When the reaction Ru(tmm)(CO)3 → Ru(tmm)(CO)2* + CO (Ru(tmm)(CO)3 = tricarbonyl(trimethylenemethane)ruthenium) at a full inhibitor layer of bis(dimethylamino)dimethylsilane (bound by SiMe2(NMe2)2 + H* → SiC4H12N* + C2H7N; 2.0 per nm²) on amorphous MoO3 with 4.1 OH per nm² (a model of molybdenum's native oxide) (1.46 nm² cell) is calculated with rev-vdW-DF2//r2SCAN+rVV10 (remark: not checked against measurements; a structure isn't fully relaxed; from a constrained structure, not a true saddle; one patch of a glass that a learned potential made), the transition-state energy (relative to the separated reactants) is 1.57 eV, the activation barrier (from the adsorbed state) is 2.01 eV and the shift of the transition-state energy by the inhibitor (inhibited less uninhibited surface, each at its best site) is 0.71 eV.
We ran HSE06-D3(BJ)//r2SCAN+rVV10 on the reaction WOCl4 → WOCl3* + Cl* at a full inhibitor layer of aniline (bound by aniline + OH* → C6H6N* + H2O; 4.5 per nm²) on OH-terminated amorphous Al2O3 (7.2 OH nm⁻²) (1.11 nm² supercell) (remark: not checked against measurements; from a constrained structure, not a true saddle; one patch of a glass that a learned potential made; the slab has a lower form) and found that its transition-state energy (relative to the separated reactants) is 3.54 eV and its shift of the transition-state energy by the inhibitor (inhibited less uninhibited surface, each at its best site) is 4.89 eV.
We ran rev-vdW-DF2//r2SCAN+rVV10 on the reaction Hf(NMe2)4 → Hf(NMe2)3* + NMe2* (Hf(NMe2)4 = tetrakis(dimethylamido)hafnium) at a full inhibitor layer of ethanol (bound by EtOH → C2H5O* + H*; 5.1 per nm²), less one molecule per cell, on clean C54-TiSi2(001) (1.57 nm² supercell) (remark: not checked against measurements; a lower path may exist; from a constrained structure, not a true saddle; the slab has a lower form) and found that its transition-state energy (relative to the separated reactants) is 0.69 eV, its activation barrier (from the adsorbed state) is 1.42 eV and its shift of the transition-state energy by the inhibitor (inhibited less uninhibited surface, each at its best site) is 3.31 eV.
When the reaction Hf(NMe2)4 → C8H23HfN4* + H* (by C-H scission; Hf(NMe2)4 = tetrakis(dimethylamido)hafnium) at a full inhibitor layer of 1-octanethiol (bound by OctSH → C8H17S* + ½ H2; 5.7 per nm²) on bare Ru(0001) surface (1.57 nm² supercell) is calculated with rev-vdW-DF2//r2SCAN+rVV10 (remark: not checked against measurements; a structure isn't fully relaxed; from a constrained structure, not a true saddle; the inhibitors move aside, over an unknown barrier), the transition-state energy (relative to the separated reactants) is 5.95 eV, the activation barrier (from the adsorbed state) is 6.39 eV and the shift of the transition-state energy by the inhibitor (inhibited less uninhibited surface, each at its best site) is 8.78 eV.
When the reaction O-H* + Ru(EtCp)(NC4H4) → O-Ru(EtCp)* + pyrrole (Ru(EtCp)(NC4H4) = (ethylcyclopentadienyl)(pyrrolyl)ruthenium) at a full inhibitor layer of (dimethylamino)trimethylsilane (bound by SiMe3(NMe2) + H* → SiC3H9* + C2H7N; 2.8 per nm²) on OH-terminated amorphous SiO2 (4.1 OH nm⁻²) (1.45 nm² supercell) is calculated with r2SCAN+rVV10 (remark: not checked against measurements; one patch of a glass that a learned potential made; the slab has a lower form), the transition-state energy (relative to the separated reactants) is 0.10 eV, the activation barrier (from the adsorbed state) is 0.71 eV, the shift of the transition-state energy by the inhibitor (inhibited less uninhibited surface, each at its best site) is 0.55 eV and the reaction energy (from the separated reactants to the separated products) is 1.10 eV.
When the reaction Co(iPr-amd)2 → C16H33CoN4* + H* (by C-H scission, with the H going to the surface's N; Co(iPr-amd)2 = bis(N,N'-diisopropylacetamidinato)cobalt) on bare TiN(100) (1.78 nm² cell) is calculated with rev-vdW-DF2//r2SCAN+rVV10 (remark: not checked against measurements), the reaction energy (from the separated reactants to the adsorbed products) is -1.78 eV.
When the reaction O-H* + ZrCp(NMe2)3 → O-Zr(C5H5)(NMe2)2* + HNMe2 (ZrCp(NMe2)3 = (cyclopentadienyl)tris(dimethylamido)zirconium) at a full inhibitor layer of (dimethylamino)trimethylsilane (bound by SiMe3(NMe2) + H* → SiC3H9* + C2H7N; 2.5 per nm²), less one molecule per cell, on OH-terminated amorphous HfO2 (6.7 OH nm⁻²) (1.19 nm² surface unit cell, gas-phase pressure of 10 Pa) is calculated with transition-state theory on ωB97M-V//r2SCAN+rVV10 (remark: not checked against measurements; a higher saddle may lie on the way; an unconfirmed saddle; one patch of a glass that a learned potential made; with estimated vibrations), the Arrhenius activation energy of the reaction from the adsorbed state (250 °C) is 0.56 eV, the log10 of the rate constant of the reaction from the adsorbed state in s⁻¹ (250 °C) is 3.8, the log10 of the reverse rate constant in s⁻¹ (250 °C) is 6.1 and the log10 of the reaction probability per collision (250 °C) is -3.9.
When the reaction [C6H6N]* + Hf(MeCp)2Me2 → Me* + [C6H6N]Hf(MeCp)2Me (Hf(MeCp)2Me2 = dimethylbis(methylcyclopentadienyl)hafnium) at a full inhibitor layer of aniline (bound by aniline → C6H6N* + ½ H2; 5.4 per nm²) on bare Cu(111) (1.48 nm² cell, gas at 10 Pa) is calculated with transition-state theory on r2SCAN+rVV10 (remark: not checked against measurements; a surface atom is drawn up, over an unknown barrier; the separated products may be too high; with estimated vibrations), the Arrhenius activation energy of desorption of the gaseous product (250 °C) is 1.19 eV, the log10 of the prefactor of desorption of the gaseous product in s⁻¹ (250 °C) is 19.0 and the log10 of the rate constant of desorption of the gaseous product in s⁻¹ (250 °C) is 7.6.
We ran transition-state theory on rev-vdW-DF2//r2SCAN+rVV10 on tris(cyclopentadienyl)lanthanum adsorbed on a full inhibitor layer of aniline (bound by aniline → C6H6N* + ½ H2; 2.7 per nm²) on bare W(110) (1.48 nm² cell, gas at 10 Pa) (remark: not checked against measurements; with estimated vibrations) and found that its log10 of the equilibrium fractional coverage by the intact molecule, ignoring reactions (250 °C) is -4.5.
When the reaction Ru(EtCp)(NC4H4) → Ru(EtCp)* + NC4H4* (Ru(EtCp)(NC4H4) = (ethylcyclopentadienyl)(pyrrolyl)ruthenium) on distorted cubic TaN(100), bare (1.54 nm² surface unit cell, gas-phase pressure of 10 Pa) is calculated with transition-state theory on r2SCAN+rVV10 (remark: this method missed its lab check on sticking probabilities; a higher saddle may lie on the way; a structure isn't fully relaxed; the adsorbed molecule has a nearly broken bond; the ideal slab's distortion is peculiar to this cell; the product can fall back, so it assumes a further step that takes 1 s), the log10 of the net rate per site in s⁻¹, ignoring competing reactions (150 °C) is 3.9, the log10 of the net rate per site in s⁻¹, ignoring competing reactions (250 °C) is 3.3, the log10 of the net rate per site in s⁻¹, ignoring competing reactions (350 °C) is 2.8 and the log10 of the net rate per site in s⁻¹, ignoring competing reactions (450 °C) is 2.4.
When the reaction MoOCl4 → MoOCl3* + Cl* (opening one of the surface's Si-Ge bonds) on Si0.5Ge0.5(100):OH,H with OH on Si and H on Ge in each dimer, alternating sides along the row (1.22 nm² surface unit cell, gas-phase pressure of 10 Pa) is calculated with transition-state theory on optB88-vdW//r2SCAN+rVV10 (remark: r2SCAN+rVV10 missed its lab check on sticking probabilities; a lower path may exist; an electron probably moves on adsorption; one random arrangement of the alloy; the saddle covers only part of the step; the saddle may be that of another motion; with estimated vibrations), the log10 of the rate constant of the reaction from the adsorbed state in s⁻¹ (250 °C) is -1.3.
When tricarbonyl(2,3-dimethylbutadiene)ruthenium adsorbed on β-phase Si3N4 (0001) facet with areal densities [Cl] = 6.0 nm⁻² and [NH] = 6.0 nm⁻² (1.50 nm² supercell) is calculated with rev-vdW-DF2//r2SCAN+rVV10 (remark: not checked against measurements), the molecular adsorption energy (negative if bound) is -0.41 eV.
When the reaction Ru(tmm)(CO)3 → Ru(tmm)(CO)2* + CO (Ru(tmm)(CO)3 = tricarbonyl(trimethylenemethane)ruthenium) at a full inhibitor layer of butylphosphonic acid (bound by BuPO3H2 + OH* → PC4H10O3* + H2O; 3.8 per nm²), less one molecule per cell, on disordered RuO2 layer on Ru(0001), with 3.8 OH per nm² (a model of ruthenium's native oxide) (1.57 nm² surface unit cell, gas-phase pressure of 10 Pa) is calculated with transition-state theory on rev-vdW-DF2//r2SCAN+rVV10 (remark: not checked against measurements; from a constrained structure, not a true saddle; its electronic state is in doubt; one patch of a glass that a learned potential made; the reference layer relaxed to a lower form; with estimated vibrations), the log10 of the rate constant of the reaction from the adsorbed state in s⁻¹ (250 °C) is -25.0.
We ran r2SCAN+rVV10 on the reaction Ge2H6 → GeH3* + GeH3* on bare Ge(100), with buckled dimers (p(2×2)) (1.28 nm² cell) (remark: this method missed its lab check on barriers; a lower path may exist; an approximate top, which may be no true saddle) and found that its activation barrier (from the adsorbed state) is 0.55 eV and its transition-state energy (relative to the separated reactants) is -0.06 eV.
When the reaction MoO2Cl2 → MoO2Cl2* (between the inhibitors) at a full inhibitor layer of octylphosphonic acid (bound by OctPO3H2 → PC8H18O3* + ½ H2; 5.9 per nm²), less one molecule per cell, on bare Mo(110) surface (1.54 nm² supercell) is calculated with r2SCAN+rVV10 (remark: not checked against measurements; the reference layer relaxed to a lower form; the top may be a constrained point on the way into the layer), the transition-state energy (relative to the separated reactants) is 0.15 eV and the activation barrier (from the adsorbed state) is 1.02 eV.
We ran rev-vdW-DF2//r2SCAN+rVV10 on the reaction O-H* + MoCl5 → O-MoCl4* + HCl at a full inhibitor layer of acetic acid (bound by AcOH + OH* → C2H3O2* + H2O; 3.4 per nm²) on amorphous WO3 with 4.1 OH per nm² (a model of tungsten's native oxide) (1.46 nm² cell) (remark: not checked against measurements; an unconfirmed saddle; may be too low, as electrons probably enter the slab's coarsely sampled conduction band; one patch of a glass that a learned potential made) and found that its transition-state energy (relative to the separated reactants) is 0.85 eV, its activation barrier (from the adsorbed state) is 1.82 eV and its shift of the transition-state energy by the inhibitor (inhibited less uninhibited surface, each at its best site) is 0.95 eV.
We ran transition-state theory on ωB97M-V//r2SCAN+rVV10 on the reaction Ru(tmm)(CO)3 → Ru(tmm)(CO)2* + CO (Ru(tmm)(CO)3 = tricarbonyl(trimethylenemethane)ruthenium) on OH/H-terminated Si(100)-(2×1) (one of each per dimer, all OH on the same side of the dimer row) (1.18 nm² surface unit cell, gas-phase pressure of 10 Pa) (remark: r2SCAN+rVV10 missed its lab check on sticking probabilities) and found that its Arrhenius activation energy of the reaction from the adsorbed state (250 °C) is 1.67 eV, its log10 of the rate constant of the reaction from the adsorbed state in s⁻¹ (250 °C) is -3.1, its log10 of the reverse rate constant in s⁻¹ (250 °C) is 6.9 and its log10 of the reaction probability per collision (250 °C) is -15.7.